Computed values

Within DFT (PBEsol), LaNiGa3 (I4mm) is found to have a theoretical band-gap energy of 0.00 eV. C9H7Sb3 (P-1) was studied in HSE06+D3(BJ), where its D(E) averaged from about 0.4 eV below to about 0.4 eV above EF equals 0.064 states/eV per atom. orthorhombic BiSbO2Se (No. 65) (biaxially strained by -2.25% in the (001) plane) was studied in DFT (r2SCAN), where its theoretical band-gap energy equals 0.00 eV. tetragonal In4Ga3AlSb8 (No. 115) was studied in TASK, where its hole conductivity effective mass (directional harmonic mean) equals 0.080 m_0 and its median of the optical transition energies equals 3.860 eV. perovskite-type Mn4C (Pm-3m) (+3.6% uniaxial strain along [001], other dimensions held) was studied in PBEsol+DMFT, where its theoretical band-gap energy equals 0.00 eV. Within hybrid DFT (HSE06), tetragonal V2CrMn (No. 123) is found to have a frequency of the lowest Γ-point optical mode (negative values denote imaginary frequencies) of 215.0 cm^-1. monoclinic Au8Zn2Ga (No. 12) was studied in vdW-DF3-opt2, where its D(E) averaged from about 0.4 eV below to about 0.4 eV above EF equals 0.284 states/eV per atom. L21 MnFe2Si (biaxially strained by -1.5% in the (001) plane) was studied in LDA+SOC, where its D(E) averaged from about 0.2 eV below to about 0.2 eV above EF equals 0.950 states/eV per atom, its max. atomic spin moment ms equals 2.312 Bohr magnetons and its magnitude of the largest atomic orbital magnetic moment equals 0.011 Bohr magnetons. Be8HfTi3 (Fmmm) was studied in HISS, where its theoretical band-gap energy equals 0.00 eV. Within MACE-MPA-0 (machine-learned potential), orthorhombic Co2Ag3Ru3 (No. 38) (remark: doubtful: it relaxed to a cell whose proportions differ from the given one's by over 8%; without LO-TO splitting) is found to have a highest optical phonon frequency at Γ of 196 cm^-1. hexagonal FePtAl (No. 194) was studied in LAK, where its total magnetic moment per atom equals 1.04 μB per atom. C6H6In2F2O4 (P-1) was studied in rVV10, where its electron effective mass m* equals 0.97 m_0.